DFT results

- CrB-type YCo [Cmcm]: r²SCAN shear modulus 31 GPa, Young's modulus 81 GPa
- Br2 Ca1 O6 [P-3]: r2SCAN+rVV10 net magnetic moment 0.0 μB per atom
- Cs1 S10 Sn4 Y1 [P-1]: r2SCAN+rVV10 shear modulus 17 GPa, Young's modulus 43 GPa
- Ag6 Cl1 F23 Na6 [Cm]: HSE06 calculated band gap with spin-orbit coupling 2.38 eV
- Ca2 S4 Sn1 [I-42m]: r2SCAN+rVV10 formation energy -1.5 eV per atom
- C1 O2 Zr2 [P21/m]: r2SCAN+rVV10 volume 12 Å³ per atom
- O3 Pb2 Ti1 [P21/m], no spin: r2SCAN+U+rVV10 volume 16 Å³ per atom
- Ba1 In1 Ni1 O4 [P-1]: r2SCAN+U density 6.55 g/cm³, energy above competing phases 60 meV/atom